Calculated properties

crystal & symmetry & system & functional & remark & result \\
\hline
the aqueous cleavage of the Si-Ge bond of Si(GeH3)(OH)F-GeH3 (a cluster model of SiGe) by HF2⁻ & - & 3 further explicit waters, etchant at 1 mol/L, associative path & LC-ωPBE-D3(BJ)/SMD//B3LYP-D4 & this method missed its lab check; the vibrations don't confirm a saddle; ωB97M-V's barriers for Ge and SiGe are far above those from measured etch rates & Gibbs energy barrier at 25 °C (largest rise from the reactants or any minimum reached first) 62.9 kJ/mol; log10 of the Eyring rate per bond in s⁻¹ (25 °C, 1 mol/L of etchant) 1.8 \\
monolayer of MoS2, then modified (S replaced by 2 O: 2.9 per nm²) & - & recoil ejection of MoO from the surface, 9.188 eV kick of the MoO group as a whole away from the surface along its normal, attached through 1 Mo-S and 3 Mo-O bonds, Mo 1.53 Å below the topmost atom, 1.40 nm² cell at 0 K, one trajectory & r²SCAN molecular dynamics & - & gain in potential energy (at 14.53 fs) 1.48 eV; gain in potential energy (at 29.45 fs) 3.14 eV; gain in potential energy (at 46.9 fs) 4.60 eV; gain in potential energy (at 67.9 fs) 5.13 eV; gain in potential energy (at 91.9 fs) 5.94 eV; gain in potential energy (at 118.9 fs) 5.73 eV \\
alpha-Al2O3 & R-3c, #167 & Ca–N defect pair (Ca_Al–N_O), charge -1, spin 1/2, about C1 symmetry, nucleus: O with 4 Al at 1.85 to 1.99 Å, 2.59 Å from the atom with the most spin & hybrid DFT (HSE06) & - & net p spin on the atom (in its PAW sphere) 0.032 electrons \\
amorphous phase of InGaZnO4 (3 K/ps quench) & - & O atom (bonded to 2 In and 1 Zn; 3.79 Å from the defect) at an O vacancy (charge +2; the missing O was bonded to 1 Ga and 2 Zn; nearest metals Zn at 2.1 Å, Ga at 2.1 Å, Zn at 2.9 Å, In at 2.9 Å and Ga at 3.1 Å) & LAK on r²SCAN geometries & such values missed their lab check; a learned potential made the glass; includes a lasting rearrangement of the glass & quadrupole coupling C_Q of ¹⁷O 4.23 MHz \\
amorphous indium gallium zinc oxide with an atomic ratio of In:Ga:Zn = 1:3:6 & - & O atom (neighbours Zn at 1.95 Å (which has 4 O), Zn at 1.96 Å (4 O), Zn at 2.01 Å (4 O), Zn at 2.11 Å (4 O); 2.0 Å from the defect) at an O vacancy (charge +2; the missing O was bonded to 1 Ga and 3 Zn; nearest metals Zn at 2.0 Å, Zn at 2.1 Å, Zn at 2.1 Å, Ga at 2.5 Å and Zn at 3.2 Å) & LAK ΔSCF on r²SCAN geometries & not checked against measurements; a learned potential made the glass; without the cell's charged background, about 0.2 eV higher per unit of positive charge & core-level O 1s binding-energy shift (relative to its element's mean in the defect-free film) 0.19 eV \\
α-cristobalite SiO2(101) surface with 4.9 single silanol groups/nm² & - & reaction Al-O-H* + TiCl4 → Al-O-TiCl3* + HCl (next cycle's ligand exchange; following O-H* + AlMe3 → O-AlMe2* + CH4 and then O-AlMe2* + H2O → O-AlMe(OH)* + CH4 and then O-AlMe(OH)* + H2O → O-Al(OH)2* + CH4; the grafted Al is bonded to one O and one OH of the surface), simulation cell of area 1.63 nm² & r²SCAN+rVV10 & the starting surface has a lower form & highest occupied level of the slab (before the step, relative to vacuum) -7.56 eV; lowest unoccupied level of the slab (before the step, relative to vacuum) -1.39 eV; change in the cell's outward dipole (at the transition state, from the surface before the step) -0.31 e Å \\
the aqueous cleavage of the Ge-Si bond of Ge(OH)F2-SiH3 (a cluster model of SiGe) by F⁻ & - & 3 further explicit waters, etchant at 1 mol/L, associative path & DLPNO-CCSD(T)/CBS//B3LYP-D4 plus ωB97M-V/SMD solvation & this method missed its lab check; ωB97M-V's barriers for Ge and SiGe are far above those from measured etch rates & Gibbs energy barrier at 25 °C (largest rise from the reactants or any minimum reached first) 176.5 kJ/mol; log10 of the Eyring rate per bond in s⁻¹ (25 °C, 1 mol/L of etchant) -18.1 \\
Si & P6_3/mmc, #194 & hexagonal-diamond structure, in tension along [0001], other stresses relaxed & DFT (PBEsol) & the same calculation in r2SCAN missed its lab check & ideal tensile strength (first peak of the true stress) 20.4 GPa \\